* orthorhombic SmF3: r2SCAN meta-GGA hole eff. mass (b direction) 7.4 m0, hole effective mass along c 9.2 m0, a-axis hole effective mass 23 m0
* Ag2CoCl4 (space group I-42m): r2SCAN+U+rVV10 hole eff. mass (ab plane) 1.6 m0, hole effective mass along c 4.1 m0
* RbK3(TeO3)2 (space group P321): r2SCAN meta-GGA hole eff. mass (ab plane) 7.5 m0, hole effective mass along c 5.6 m0
* C18H14FNO2 (space group P-1): r2SCAN+rVV10 hole mass mh at 9° off the b-axis 2.1 m0, hole band mass in a direction inclined at 8° to [100] 8.1 m0